Computed values

low-density non-crystalline InGaZnO₄ (mass density 5.53 g/cm³), O atom (neighbours Ga at 1.92 Å (which has 3 O), Zn at 1.99 Å (4 O), Zn at 2.13 Å (4 O), In at 2.25 Å (4 O); 2.93 Å from the defect) at an O vacancy holding one H (charge 0; as H on metal; the missing O was bonded to 2 In and 1 Ga; nearest metals Ga at 1.7 Å, In at 2.6 Å, Ga at 2.9 Å, Zn at 3.2 Å and Ga at 3.5 Å) by DFT (r2SCAN) (remark: not checked against measurements; a learned potential made the glass; it may ionize in a larger cell; this form is never the stable one in HSE06) → A_iso(¹⁷O) -103 MHz, smallest-magnitude principal component of the oxygen-17 hyperfine interaction -93.0 MHz, principal ¹⁷O HFCC (middle in magnitude) -93.0 MHz, oxygen-17 principal hyperfine parameter A of largest magnitude -124 MHz
amorphous oxide of Ga and Zn in the atomic ratio 5:1, O atom (neighbours Ga at 1.77 Å (which has 3 O), Ga at 1.89 Å (5 O); 2.58 Å from the defect) at an O vacancy holding one H (charge 0; as H on metal; the missing O was bonded to 3 Ga; nearest metals Ga at 1.7 Å, Ga at 1.8 Å, Ga at 2.4 Å, Ga at 3.4 Å and Ga at 3.7 Å) by LAK on r2SCAN geometries (remark: not checked against measurements; a learned potential made the glass; this form is never the stable one in HSE06) → A_iso(¹⁷O) -29.3 MHz, smallest-magnitude principal component of the oxygen-17 hyperfine interaction -6.7 MHz, principal ¹⁷O HFCC (middle in magnitude) -7.9 MHz, oxygen-17 principal hyperfine parameter A of largest magnitude -73.1 MHz
amorphous mixed oxide of indium, gallium and zinc in the atomic proportions 2:1:3, O atom (neighbours In at 2.13 Å (which has 5 O), In at 2.16 Å (6 O), In at 2.20 Å (4 O), In at 2.32 Å (5 O); 3.13 Å from the defect) at an O vacancy (charge +1; the missing O was bonded to 3 In and 1 Zn; nearest metals Zn at 1.9 Å, In at 2.1 Å, In at 2.6 Å, In at 2.6 Å and In at 3.2 Å) by LAK on r2SCAN geometries (remark: not checked against measurements; a learned potential made the glass; it may ionize in a larger cell; this form is never the stable one in HSE06) → A_iso(¹⁷O) -60.2 MHz, smallest-magnitude principal component of the oxygen-17 hyperfine interaction -51.0 MHz, principal ¹⁷O HFCC (middle in magnitude) -51.1 MHz, oxygen-17 principal hyperfine parameter A of largest magnitude -78.5 MHz
amorphous oxide of Ga and Zn in the atomic ratio 1:5, O atom (neighbours Zn at 1.93 Å (which has 3 O), Zn at 1.94 Å (4 O), Zn at 2.04 Å (4 O), Zn at 2.10 Å (4 O); 2.91 Å from the defect) at an O vacancy (charge +1; the missing O was bonded to 4 Zn; nearest metals Zn at 1.5 Å, Zn at 2.0 Å, Zn at 2.0 Å, Zn at 2.9 Å and Zn at 3.5 Å) by HSE06 on r2SCAN geometries (remark: not checked against measurements; a learned potential made the glass; this form is never the stable one in HSE06) → A_iso(¹⁷O) -33.7 MHz, smallest-magnitude principal component of the oxygen-17 hyperfine interaction -24.2 MHz, principal ¹⁷O HFCC (middle in magnitude) -24.5 MHz, oxygen-17 principal hyperfine parameter A of largest magnitude -52.5 MHz
amorphous In-Ga-Zn oxide (In:Ga:Zn = 1:4:1), O atom (neighbours Ga at 1.83 Å (which has 4 O), Zn at 1.97 Å (6 O), In at 2.08 Å (4 O); 3.33 Å from the defect) at an O vacancy (charge +1; the missing O was bonded to 1 In, 1 Ga and 1 Zn; nearest metals In at 2.0 Å, Ga at 2.1 Å, Zn at 2.2 Å, Ga at 3.3 Å and Ga at 3.7 Å) by LAK on r2SCAN geometries (remark: not checked against measurements; a learned potential made the glass; this form is never the stable one in HSE06) → A_iso(¹⁷O) -45.0 MHz, smallest-magnitude principal component of the oxygen-17 hyperfine interaction -36.3 MHz, principal ¹⁷O HFCC (middle in magnitude) -36.5 MHz, oxygen-17 principal hyperfine parameter A of largest magnitude -62.2 MHz
Ga₂O₃ in the amorphous state, O atom (neighbours Ga at 1.89 Å (which has 4 O), Ga at 1.89 Å (4 O), Ga at 1.90 Å (3 O); 5.6 Å from the defect) at an O vacancy holding one H (charge 0; as H on metal; the missing O was bonded to 3 Ga; nearest metals Ga at 1.7 Å, Ga at 1.8 Å, Ga at 2.4 Å, Ga at 3.0 Å and Ga at 3.2 Å) by HSE06 on r2SCAN geometries (remark: not checked against measurements; a learned potential made the glass; this form is never the stable one in HSE06) → A_iso(¹⁷O) -106 MHz, smallest-magnitude principal component of the oxygen-17 hyperfine interaction -84.0 MHz, principal ¹⁷O HFCC (middle in magnitude) -85.0 MHz, oxygen-17 principal hyperfine parameter A of largest magnitude -150 MHz
amorphous mixed oxide of indium, gallium and zinc in the atomic proportions 1:2:1, O atom (neighbours Ga at 1.91 Å (which has 4 O), Ga at 1.94 Å (4 O), In at 2.27 Å (6 O), In at 2.32 Å (5 O); 3.5 Å from the defect) at an O vacancy (charge +1; the missing O was bonded to 1 In, 1 Ga and 1 Zn; nearest metals Ga at 1.9 Å, Zn at 2.0 Å, In at 2.6 Å, In at 3.1 Å and Ga at 3.4 Å) by LAK on r2SCAN geometries (remark: not checked against measurements; a learned potential made the glass; this form is never the stable one in HSE06) → A_iso(¹⁷O) -80.0 MHz, smallest-magnitude principal component of the oxygen-17 hyperfine interaction -70.0 MHz, principal ¹⁷O HFCC (middle in magnitude) -70.0 MHz, oxygen-17 principal hyperfine parameter A of largest magnitude -99.0 MHz
amorphous oxide of In and Ga in the atomic ratio 1:2, O atom (neighbours Ga at 1.83 Å (which has 5 O), Ga at 1.90 Å (5 O), In at 2.11 Å (4 O); 3.2 Å from the defect) at an O vacancy (charge +1; the missing O was bonded to 1 In and 3 Ga; nearest metals Ga at 2.1 Å, In at 2.1 Å, Ga at 2.2 Å, Ga at 2.4 Å and Ga at 3.2 Å) by LAK on r2SCAN geometries (remark: not checked against measurements; a learned potential made the glass; it may ionize in a larger cell; this form is never the stable one in HSE06) → A_iso(¹⁷O) -85.0 MHz, smallest-magnitude principal component of the oxygen-17 hyperfine interaction -74.0 MHz, principal ¹⁷O HFCC (middle in magnitude) -74.0 MHz, oxygen-17 principal hyperfine parameter A of largest magnitude -107 MHz
amorphous oxide of In and Zn in the atomic ratio 1:1, O atom (neighbours Zn at 1.91 Å (which has 3 O), In at 2.24 Å (6 O), In at 2.26 Å (5 O), In at 2.43 Å (4 O); 2.39 Å from the defect) at an O vacancy (charge +1; the missing O was bonded to 1 In and 2 Zn; nearest metals Zn at 1.8 Å, In at 2.0 Å, Zn at 2.3 Å, Zn at 3.4 Å and Zn at 3.5 Å) by DFT (r2SCAN) (remark: not checked against measurements; a learned potential made the glass; this form is never the stable one in HSE06) → A_iso(¹⁷O) -49.0 MHz, smallest-magnitude principal component of the oxygen-17 hyperfine interaction -37.9 MHz, principal ¹⁷O HFCC (middle in magnitude) -37.9 MHz, oxygen-17 principal hyperfine parameter A of largest magnitude -71.1 MHz
amorphous mixed oxide of indium, gallium and zinc in the atomic proportions 1:3:6, O atom (neighbours Ga at 1.86 Å (which has 4 O), Ga at 1.91 Å (3 O), Zn at 1.92 Å (4 O); 3.08 Å from the defect) at an O vacancy holding one H (charge 0; as H on metal; the missing O was bonded to 1 Ga and 3 Zn; nearest metals Ga at 1.8 Å, Zn at 1.9 Å, Zn at 2.4 Å, Zn at 2.7 Å and Ga at 2.9 Å) by DFT (r2SCAN) (remark: not checked against measurements; a learned potential made the glass; it may ionize in a larger cell; this form is never the stable one in HSE06) → A_iso(¹⁷O) -119 MHz, smallest-magnitude principal component of the oxygen-17 hyperfine interaction -105 MHz, principal ¹⁷O HFCC (middle in magnitude) -106 MHz, oxygen-17 principal hyperfine parameter A of largest magnitude -145 MHz
amorphous oxide of In and Zn in the atomic ratio 1:3, O atom (neighbours Zn at 1.96 Å (which has 3 O), In at 2.12 Å (5 O), Zn at 2.20 Å (4 O), In at 2.24 Å (6 O); 2.62 Å from the defect) at an O vacancy (charge +1; the missing O was bonded to 4 Zn; nearest metals Zn at 1.7 Å, Zn at 2.0 Å, Zn at 2.4 Å, Zn at 2.5 Å and Zn at 3.4 Å) by DFT (r2SCAN) (remark: not checked against measurements; a learned potential made the glass; this form is never the stable one in HSE06) → A_iso(¹⁷O) -54.2 MHz, smallest-magnitude principal component of the oxygen-17 hyperfine interaction -47.6 MHz, principal ¹⁷O HFCC (middle in magnitude) -47.8 MHz, oxygen-17 principal hyperfine parameter A of largest magnitude -67.3 MHz
amorphous Ga-Zn oxide (Ga:Zn = 1:1), O atom (neighbours Zn at 1.89 Å (which has 3 O), Zn at 1.95 Å (4 O), Zn at 1.96 Å (4 O), Zn at 2.06 Å (4 O); 2.47 Å from the defect) at interstitial H (charge 0; as H on metal; nearest metals Zn at 1.8 Å, Zn at 1.9 Å, Zn at 2.2 Å, Zn at 2.6 Å and Zn at 2.8 Å) by LAK on r2SCAN geometries (remark: a learned potential made the glass; the structure isn't a minimum in HSE06; this form is never the stable one in HSE06) → A_iso(¹⁷O) -28.3 MHz, smallest-magnitude principal component of the oxygen-17 hyperfine interaction -6.3 MHz, principal ¹⁷O HFCC (middle in magnitude) -6.6 MHz, oxygen-17 principal hyperfine parameter A of largest magnitude -72.1 MHz
amorphous oxide of In and Ga in the atomic ratio 3:1, O atom (neighbours Ga at 1.84 Å (which has 4 O), In at 2.17 Å (5 O), In at 2.25 Å (5 O), In at 2.42 Å (5 O); 3.09 Å from the defect) at an O vacancy (charge +1; the missing O was bonded to 4 In; nearest metals In at 2.0 Å, In at 2.2 Å, In at 2.3 Å, In at 3.0 Å and Ga at 3.2 Å) by HSE06 on r2SCAN geometries (remark: not checked against measurements; a learned potential made the glass; it may ionize in a larger cell; this form is never the stable one in HSE06) → A_iso(¹⁷O) -89.0 MHz, smallest-magnitude principal component of the oxygen-17 hyperfine interaction -79.0 MHz, principal ¹⁷O HFCC (middle in magnitude) -79.0 MHz, oxygen-17 principal hyperfine parameter A of largest magnitude -109 MHz
amorphous In-Ga oxide (In:Ga = 2:1), O atom (neighbours In at 2.08 Å (which has 5 O), In at 2.16 Å (5 O), In at 2.17 Å (7 O), In at 2.38 Å (7 O); 2.75 Å from the defect) at an O vacancy (charge +1; the missing O was bonded to 4 In; nearest metals In at 1.9 Å, In at 2.1 Å, In at 2.3 Å, In at 2.5 Å and Ga at 3.4 Å) by DFT (r2SCAN) (remark: not checked against measurements; a learned potential made the glass; it may ionize in a larger cell; this form is never the stable one in HSE06) → A_iso(¹⁷O) -35.4 MHz, smallest-magnitude principal component of the oxygen-17 hyperfine interaction -28.8 MHz, principal ¹⁷O HFCC (middle in magnitude) -29.2 MHz, oxygen-17 principal hyperfine parameter A of largest magnitude -48.1 MHz
amorphous In-Ga-Zn oxide (In:Ga:Zn = 1:3:2), O atom (neighbours Ga at 1.83 Å (which has 5 O), Ga at 1.83 Å (3 O), Zn at 1.90 Å (4 O); 2.94 Å from the defect) at an O vacancy (charge +1; the missing O was bonded to 3 Ga; nearest metals Ga at 1.7 Å, Ga at 1.8 Å, Ga at 1.9 Å, Zn at 3.5 Å and Zn at 3.5 Å) by HSE06 on r2SCAN geometries (remark: not checked against measurements; a learned potential made the glass; this form is never the stable one in HSE06) → A_iso(¹⁷O) -50.2 MHz, smallest-magnitude principal component of the oxygen-17 hyperfine interaction -39.9 MHz, principal ¹⁷O HFCC (middle in magnitude) -40.3 MHz, oxygen-17 principal hyperfine parameter A of largest magnitude -70.2 MHz
amorphous mixed oxide of indium, gallium and zinc in the atomic proportions 1:1:2, O atom (neighbours Ga at 1.81 Å (which has 3 O), In at 2.10 Å (6 O), In at 2.25 Å (6 O); 2.85 Å from the defect) at an O vacancy (charge +1; the missing O was bonded to 1 Ga and 3 Zn; nearest metals Ga at 1.8 Å, Zn at 2.1 Å, Zn at 2.2 Å, Zn at 2.2 Å and In at 2.9 Å) by DFT (r2SCAN) (remark: not checked against measurements; a learned potential made the glass; it may ionize in a larger cell; this form is never the stable one in HSE06) → A_iso(¹⁷O) -45.7 MHz, smallest-magnitude principal component of the oxygen-17 hyperfine interaction -34.2 MHz, principal ¹⁷O HFCC (middle in magnitude) -34.9 MHz, oxygen-17 principal hyperfine parameter A of largest magnitude -68.0 MHz
amorphous In-Ga-Zn oxide (In:Ga:Zn = 3:1:1), O atom (neighbours In at 2.10 Å (which has 4 O), In at 2.24 Å (6 O), In at 2.44 Å (6 O), In at 2.46 Å (6 O); 3.37 Å from the defect) at an O vacancy (charge +1; the missing O was bonded to 4 In; nearest metals In at 2.1 Å, In at 2.2 Å, In at 2.6 Å, In at 2.6 Å and In at 3.7 Å) by DFT (r2SCAN) (remark: not checked against measurements; a learned potential made the glass; the structure isn't a minimum in HSE06; it may ionize in a larger cell; this form is never the stable one in HSE06) → A_iso(¹⁷O) -38.5 MHz, smallest-magnitude principal component of the oxygen-17 hyperfine interaction -29.1 MHz, principal ¹⁷O HFCC (middle in magnitude) -29.2 MHz, oxygen-17 principal hyperfine parameter A of largest magnitude -57.2 MHz
amorphous mixed oxide of indium, gallium and zinc in the atomic proportions 2:1:2, O atom (neighbours Ga at 1.92 Å (which has 4 O), In at 2.11 Å (5 O), In at 2.21 Å (4 O); 3.25 Å from the defect) at an O vacancy (charge +1; the missing O was bonded to 3 In and 1 Zn; nearest metals In at 2.0 Å, Zn at 2.1 Å, In at 2.2 Å, In at 2.6 Å and Zn at 3.6 Å) by HSE06 on r2SCAN geometries (remark: not checked against measurements; a learned potential made the glass; this form is never the stable one in HSE06) → A_iso(¹⁷O) -35.0 MHz, smallest-magnitude principal component of the oxygen-17 hyperfine interaction -27.7 MHz, principal ¹⁷O HFCC (middle in magnitude) -27.8 MHz, oxygen-17 principal hyperfine parameter A of largest magnitude -49.6 MHz
amorphous mixed oxide of indium, gallium and zinc in the atomic proportions 2:3:1, O atom (neighbours Ga at 1.80 Å (which has 4 O), Ga at 1.98 Å (5 O), In at 2.16 Å (4 O); 3.56 Å from the defect) at an O vacancy (charge +1; the missing O was bonded to 1 In, 1 Ga and 1 Zn; nearest metals Ga at 1.7 Å, Zn at 2.0 Å, In at 2.1 Å, In at 3.2 Å and Zn at 3.5 Å) by DFT (r2SCAN) (remark: not checked against measurements; a learned potential made the glass; this form is never the stable one in HSE06) → A_iso(¹⁷O) -31.2 MHz, smallest-magnitude principal component of the oxygen-17 hyperfine interaction -21.8 MHz, principal ¹⁷O HFCC (middle in magnitude) -21.9 MHz, oxygen-17 principal hyperfine parameter A of largest magnitude -50.0 MHz